DFT results

[HISS+SOC] monoclinic Cu₃Sn₂ (C2/m, no. 12): computed bandgap energy = 0.00 eV